First-principles data

formula	symmetry	functional	volume [Å³ per atom]
Sr3In3Ga	C2/m	r²SCAN	32